Calculated properties

Q: What does harmonic transition-state theory on RPBE//rev-vdW-DF2 give for the reaction HCOOH* → CHOH* + O* on Mo(110) precovered with 3.6 PF3 per nm² (1.12 nm² cell) (remark: any barrier to entering the layer is left out)?
A: The log10 of the reactive uptake coefficient at 300 °C, excluding site blocking by the layer is -1.6.

Q: What does harmonic transition-state theory on RPBE//rev-vdW-DF2 give for adsorbed Ru(acac)2(CO)2 → adsorbed Ru(acac)(CO)2 + adsorbed acac on Ru(10-15) pre-covered by Si at 5.9 nm⁻² (1.69 nm² cell, acac: acetylacetonate) (remark: DFT didn't follow the whole path; may be too fast, as any rise to the separated fragments isn't counted)?
A: The log10 γ at 300 °C, γ = reaction probability per gas-surface collision is -20.3.